Calculated properties

Y2SSe2 (space group C2/m) | PBEsol | computed VBM–CBM gap 1.1 eV
monoclinic Zr2FeSi2 (space group C2/m, No. 12), [001] axis strained uniaxially by -1.5% | HSE06 | computed VBM–CBM gap 0.0 eV
Cu5Ge (space group R32) | PBEsol+D3 | computed VBM–CBM gap 0.0 eV
cubic Sr2TiOsO6 (space group Fm-3m, No. 225) | HISS | computed VBM–CBM gap 0.0 eV